{"formula": "Y-doped, O-deficient tetragonal Hf₀.₅Zr₀.₅O₂ (P42/nmc) with Y on 6.25% of cation sites and compensating vacancies on 1.56% of O sites", "case": "clamped to the polar phase's (001) plane at -3% biaxial strain, in its own lowest orientation, one quasi-random Hf15Zr15Y2O63 cell", "xc": "r2SCAN+rVV10", "remark": "this method missed its lab check", "film energy relative to the polar orthorhombic phase (Pca2_1) film [meV per formula unit]": -10.6}
{"formula": "β-Si₃N₄(0001), surface coverage 6.0 NH₂ nm⁻² and 6.0 NH nm⁻²", "case": "reaction N-SiH2Cl* + NH3 → N-SiH2(NH2)* + HCl (co-reactant's ligand exchange; following N-H* + SiH2Cl2 → N-SiH2Cl* + HCl; the grafted Si is bonded to one NH of the surface), 1.50 nm² cell", "xc": "transition-state theory on ωB97M-V//r2SCAN+rVV10", "remark": "r2SCAN+rVV10 missed its lab check on barriers; the products lie above the transition state", "log rate (base 10, s⁻¹ per free site) with the gas at 1 Torr as the initial state, at 100 °C": -1.9, "log rate (base 10, s⁻¹ per free site) with the gas at 1 Torr as the initial state, at 200 °C": -1.0, "log rate (base 10, s⁻¹ per free site) with the gas at 1 Torr as the initial state, at 300 °C": -0.4, "log rate (base 10, s⁻¹ per free site) with the gas at 1 Torr as the initial state, at 400 °C": 0.0, "lg(k/s⁻¹), adsorbed state → TS, at 100 °C": 4.6, "lg(k/s⁻¹), adsorbed state → TS, at 200 °C": 6.1}
{"formula": "purple plague (AuAl₂)", "sg": "Fm3̄m, cubic", "case": "averaged over orientations, single crystal with fully diffuse surfaces", "xc": "RPBE + a Boltzmann size-effect model", "remark": "not checked against measurements; its bulk resistivity comes from a calculation that missed its lab check", "295 K resistivity of a square nanowire, 5 nm × 5 nm cross-section [uOhm cm]": 26.6, "295 K resistivity of a square nanowire, 10 nm × 10 nm cross-section [uOhm cm]": 16.5, "295 K resistivity of a square nanowire, 20 nm × 20 nm cross-section [uOhm cm]": 11.4, "295 K resistivity of a square nanowire, 50 nm × 50 nm cross-section [uOhm cm]": 8.27}
{"formula": "rearranged form of bare monoclinic HfO2(001)", "case": "recoil ejection of Hf from the surface, kick along the outward normal to the Hf atom, which has 5 Hf-O bonds to the surface and lies 0.92 Å below the highest atom, 1.06 nm² cell at 0 K, one trajectory after a recoil of 15.09 eV", "xc": "r2SCAN molecular dynamics", "remark": "may be off, as the trajectory didn't conserve energy well", "normal component of the Hf kinetic energy after 136.87 fs [eV]": 2.22, "normal component of the Hf kinetic energy after 174.1 fs [eV]": 1.39, "normal component of the Hf kinetic energy after 217.67 fs [eV]": 1.11}
{"formula": "gas-phase electron-impact dissociative ionization e + SiF₃(OAc) → SiF₃⁺ + OAc + 2e", "xc": "ωB97M-V//ωB97X-D3(BJ)", "remark": "not checked against measurements", "thermodynamic energy threshold E_thr at 0 K [eV]": 14.49}
{"formula": "NdAlO₃ (perovskite)", "case": "stress-free, space group R-3c", "xc": "r2SCAN+rVV10", "remark": "not checked against measurements; functionals give different space groups", "mean Nd–X distance (X = bonded atom) [Å]": 2.577, "shortest bond distance involving neodymium [Å]": 2.407, "Nd effective coordination number": 10.2, "largest deviation of Nd from its ideal lattice site [Å]": 0.00, "mean Al–X distance (X = bonded atom) [Å]": 1.890, "shortest bond distance involving aluminum [Å]": 1.890}
{"formula": "an N vacancy near the interface of Si4O5N2 on Si(001)", "case": "3.4 Å into the amorphous Si4O5N2 from interface 1, at a site bonded to 3 Si", "xc": "DFT-HSE06", "remark": "one site in one model; this method missed its lab check", "Fermi contact coupling of 29Si at the atom carrying the most spin, charge state 0 [MHz]": -600.9}
{"formula": "amorphous SiO₂ with 4.1 OH/nm²", "case": "reaction O-H* + RuO4 → O-RuO3(OH)* at a full inhibitor layer of benzotriazole (bound by benzotriazole + OH* → C6H4N3* + H2O; 2.1 per nm²), 1.45 nm² cell, gas at 10 Pa", "xc": "transition-state theory on r2SCAN+rVV10", "remark": "not checked against measurements; one patch of a glass that a learned potential made; the product can fall back, so it assumes a further step that takes 1 s; the slab has a lower form; with estimated vibrations", "log10 of the net rate per site in s⁻¹ at 150 °C, ignoring competing reactions": -20.6, "log10 of the net rate per site in s⁻¹ at 250 °C, ignoring competing reactions": -19.0, "log10 of the net rate per site in s⁻¹ at 350 °C, ignoring competing reactions": -17.9}
{"formula": "Rh(111) slab with a HCOO adsorbate layer", "case": "1.01 nm² cell", "xc": "rev-vdW-DF2", "eΦ at an adsorbate coverage of 1.0 per nm² [eV]": 5.14, "q_Bader per adsorbate (average, 1.0 nm⁻²) [e]": -0.52, "eΦ at an adsorbate coverage of 3.0 per nm² [eV]": 4.69, "q_Bader per adsorbate (average, 3.0 nm⁻²) [e]": -0.51, "eΦ at an adsorbate coverage of 5.0 per nm² [eV]": 4.35, "q_Bader per adsorbate (average, 5.0 nm⁻²) [e]": -0.50}
{"formula": "gaseous Sr(O2CH)", "case": "name: (formato)strontium", "xc": "ωB97M-V without VV10//ωB97X-D3(BJ)", "remark": "not checked against measurements", "mean electronic polarisability at zero frequency [Å^3]": 24.9}
{"formula": "gas-phase reaction InCl2Br → InClBr + Cl", "xc": "PBE0-D3(BJ)", "In-Cl bond length to the leaving ligand in the reactant [Å]": 2.298, "total Mayer-Wiberg bond order to the leaving ligand": 0.92, "inverse compliance constant of the breaking bond [N/m]": 228, "net Bader charge on the leaving group in the reactant [e]": -0.55, "vertical electronic dissociation energy (unrelaxed fragments) [kJ mol⁻¹]": 359}
{"formula": "intermediate in the aqueous cleavage of the Si-Ge bond of SiHF2-GeH3 (a cluster model of SiGe) by water", "case": "3 further explicit waters, in pure water, associative path; at this point: adduct", "xc": "ωB97M-V/SMD//B3LYP-D4", "Si–Ge(leaving group) Wiberg bond index": 0.89, "intrinsic atomic orbital (IAO) charge on the Si center [e]": 1.36, "intrinsic atomic orbital (IAO) charge of the departing germanium [e]": 0.12, "WBI of the newly formed Si–O bond": 0.65}
{"formula": "Ti(0001) with 3.4 F/nm² on the terrace", "case": "etch step *TiF3 + *F → TiF4(g) (the Ti is an adatom, and takes F from the terrace), 1.19 nm² cell", "xc": "r2SCAN+rVV10", "remark": "r2SCAN+rVV10's magnetism here may be an artefact", "interatomic Ti-F distance in the activated complex (bond made by the reaction) [Å]": 2.82, "length of the shortest of 3 scissile Ti-F bonds in the transition-state geometry [Å]": 2.08, "length of the longest of 3 scissile Ti-F bonds in the transition-state geometry [Å]": 4.16, "minimum possible magnitude of the TS imaginary frequency [1/cm]": 141}
{"formula": "gaseous [(LiI)2]⁻", "case": "doublet, rearranged, anion of: lithium iodide dimer", "xc": "ωB97X-D3(BJ)", "Li–Li distance [Å]": 4.058, "d_min(Li–I) [Å]": 2.471}
{"formula": "a free-standing (110) film of 4 cation layers cut from rutile (P42/mnm) TiO2", "case": "2×1 cell, with 1 H2O taken up on each face per 38 Å² cell", "xc": "one-shot HSE06 on r2SCAN+rVV10 orbitals and geometries", "remark": "this method missed its lab check; sensitive to the arrangement of H; the k-mesh can miss a band edge", "depth of the bulk valence band maximum below the average of the two surface vacuum levels [eV]": 7.03}
{"formula": "polar Pca2₁ Hf₀.₅Zr₀.₅O₂ with cation-site fractions of 6.25% Al and 3.12% W", "case": "stress-free, one quasi-random Zr15Hf14Al2WO64 cell", "xc": "DFT-HSE06", "remark": "not checked against measurements; uncertain, as one strain is very soft", "BH [GPa]": 166, "Hill average of the shear modulus, μH [GPa]": 86}
{"formula": "t-HfO₂(100) (space group P42/nmc) between Si-terminated CoSi₂(001) electrodes in short circuit", "case": "8 cation planes thick, clamped to the polar phase's lattice, pseudocubic indices, fourfold axis in the plane along the polar phase's long axis, fluorite-type CoSi2 strained to fit the film, abrupt single-domain model, at the wider of its two interfaces", "xc": "r2SCAN+rVV10", "remark": "not checked against measurements; the electrode is strained by up to 5.6%; the film's middle turned polar; the film reconstructed here", "distance along the interface normal from the film's last cations to the 1st electrode layer [Å]": 2.46, "corrugation of the electrode plane nearest the film [Å]": 0.12, "electrode Bader charge (half nearest the interface) [e/nm²]": 2.66, "average atoms-in-molecules (AIM) charge q(O) of the film's outermost oxygen [e]": -1.48, "greatest out-of-plane protrusion of the film's O atoms past its interfacial cation layer [Å]": 0.83}
{"formula": "clean (0001) surface of ruthenium", "case": "RuO4 adsorbed on a full inhibitor layer of butylamine (bound by BuNH2 → C4H10N* + ½ H2; 2.5 per nm²), 1.57 nm² cell", "xc": "transition-state theory on rev-vdW-DF2//r2SCAN+rVV10", "remark": "not checked against measurements; with estimated vibrations", "Ea(molecular desorption, 250 °C) in the Arrhenius rate law [eV]": 4.52, "log10 of the rate coefficient for molecular desorption in s⁻¹ at 150 °C": -36.2, "log10 of the rate coefficient for molecular desorption in s⁻¹ at 250 °C": -25.8, "log10 of the rate coefficient for molecular desorption in s⁻¹ at 350 °C": -18.9}
{"formula": "bare NiSi(010), in the setting Pnma, whose b is the shortest axis", "case": "surface Ni atom (bonded to 6 Si, and to Ru of the adsorbate; 1.5 Å below the adsorbate-free surface's top heavy atom) beside reacted RuO4 (split into O3Ru (on Ni and Si) and O (on Si)), coverage 0.89 per nm²", "xc": "r2SCAN+rVV10", "remark": "the thin slab distorts; the surface is metastable, as it has a lower form; other products may be lower", "length of the shortest nickel–silicon bond [Å]": 2.28, "max. Ni-Si bond distance [Å]": 2.55, "length of the Ni-Ru bond to the adsorbed species [Å]": 2.71}
{"formula": "gaseous ZrFCl", "case": "name: chlorofluorozirconium", "xc": "ωB97X-D3(BJ)", "distance between Zr and F [Å]": 1.914, "distance between Zr and Cl [Å]": 2.359, "chlorine–zirconium–fluorine angle [deg]": 136}
{"formula": "elementary step CH₂OH* → CHOH* + H* on Si-terminated MoSi₂(101̄1) (hexagonal phase)", "xc": "optB88-vdW//rev-vdW-DF2", "remark": "the same calculation in rev-vdW-DF2 missed its lab check; the surface itself rearranges", "energy barrier for the surface reaction from the adsorbed initial state [eV]": 1.05}
{"formula": "gas-phase conversion of AlH(CH₃)₂ to AlH(SiH₃)(CH₃) via silylation by Si₂H₆ with release of SiH₃CH₃", "xc": "CCSD(T)//ωB97X-D3(BJ)", "remark": "not checked against measurements", "Δ‡H at 298 K (singlet PES, referenced to separated reactants) [kJ mol⁻¹]": 135.8}
{"formula": "a shorted capacitor of polar (Pca21) HfO2 (111) between Ru(0001) electrodes", "case": "6 cation planes thick, hcp Ru strained to fit the film, abrupt single-domain model, polarization counted from cubic fluorite, polarized from bottom to top, with one O vacancy in the outermost layer at the bottom interface, one per 45 Å², neutral cell", "xc": "r2SCAN+rVV10", "remark": "not checked against measurements", "uncorrected E_vac relative to O₂ at 0 K [eV]": 3.88, "defect-to-bottom-electrode electron transfer (Bader, electrode atoms only)": 0.87, "number of electrons donated by the defect to the top electrode's own atoms (Bader analysis)": 0.01}
{"formula": "2H-MoS₂ (P63/mmc) with 12.5% of the Mo atoms replaced by V (2.3×10²¹ cm⁻³)", "case": "bulk layered crystal, periodic array of neutral dopants, at the undoped r2SCAN+rVV10 lattice, no spin-orbit coupling", "xc": "LAK on r2SCAN+rVV10 geometries", "remark": "not checked against measurements", "Ev(doped) − Ev(undoped) for the lowest sublevel of the split edge [eV]": -0.759, "spectral weight of the lowest VBM-derived level [%]": 9, "doping-induced shift of the second-lowest VBM-derived level [eV]": 0.267, "weight of the second-lowest split VBM level in the spectral function [%]": 90}
{"formula": "amorphous InGaZnO4", "case": "O atom (bonded to 2 In and 2 Zn; 3.98 Å from the defect) at interstitial H (charge -1; as a hydroxyl; nearest metals Zn at 2.4 Å, Zn at 2.5 Å, Ga at 2.5 Å, Ga at 2.5 Å and In at 2.8 Å)", "xc": "DFT-r2SCAN", "remark": "such values missed their lab check; a learned potential made the glass; metals trap two of the electrons, and in HSE06 such forms are almost never as stable as charge +1", "oxygen-17 quadrupolar coupling C_Q [MHz]": 3.46, "quadrupolar asymmetry parameter ηQ": 0.30}
{"formula": "the gas-phase dissociation PtBr2(CO)2⁻ → PtBr(CO)2 + Br⁻", "xc": "ωB97M-V//ωB97X-D3(BJ)", "remark": "not checked against measurements", "ΔE_diss(0 K) [eV]": 1.55}
{"formula": "YAG (Y₃Al₅O₁₂)", "sg": "Ia3̄d, cubic", "case": "Sn atom occupying an Al lattice site (Sn_Al), on the 16a site with 6 O neighbours at a mean 1.92 Å", "xc": "DFT-HSE06", "minimum Sn–O interatomic distance in charge state +1 [Å]": 2.02, "displacement of Sn from the lattice site in charge state +1 [Å]": 0.00, "minimum Sn–O interatomic distance in charge state -1 [Å]": 2.30, "displacement of Sn from the lattice site in charge state -1 [Å]": 0.01}
{"formula": "the gas-phase reaction Ru(tmm)(CO)2 + Si(NH2)(OSiH3)3 → RuH(NHSi(OSiH3)3)(tmm)(CO)2", "case": "second reactant: a molecular model of an amino group on oxide; surface modeled: silicon oxynitride; tmm: trimethylenemethane", "xc": "ωB97X-D3(BJ)", "Hirshfeld charge of Ru in the first reactant [e]": 0.34, "internuclear distance of the reacting H–N bond in the second reactant [Å]": 1.01, "H–N Mayer bond order in the second reactant (reacting bond)": 0.93}
{"formula": "the gas-phase reaction cyclo[C(CCH)CHCHCHCHCH] → cyclo[C(CCH)CHCCHCHCH] + H", "xc": "CCSD(T)//PBE0-D3(BJ)", "ΔHr(T = 298 K) [kJ mol⁻¹]": 471.7}
{"formula": "substrate-free ZrO₂ film 8 cation layers thick, cut parallel to the (101) plane of the non-polar Pbcn crystal", "case": "indexed on a 5.0 × 5.6 × 5.2 Å cell, with 3 H2O taken up on each face per 41 Å² cell", "xc": "PBEsol on r2SCAN+rVV10 geometries", "remark": "not checked against measurements; the Pbcn crystal isn't quite a minimum; sensitive to the arrangement of H", "magnitude of the vacuum-level step across the film [eV]": 0.00}
{"formula": "gaseous IrMeF2", "case": "name: difluoro(methyl)iridium", "xc": "ωB97M-V//ωB97X-D3(BJ)", "ΔE_relax (cation, neutral geometry → cation geometry) [eV]": -0.08, "change in anion energy upon geometry optimization from the neutral structure [eV]": -0.32}
{"formula": "bare wurtzite ZnO(10-10)", "case": "ordered monolayer of the phosphonic acid C8H19O3P (R-PO(OH)2 → RPO3H* + H*, R = octyl, H* on a surface anion), 3.98 molecules per nm², 2 per cell", "xc": "r2SCAN+rVV10 on rev-vdW-DF2 geometries", "remark": "not checked against measurements; a proton has passed between the heads, so the equation gives their average form", "reaction energy per molecule relative to the uncoated surface and gas-phase molecules (negative = favorable) [eV]": -3.71}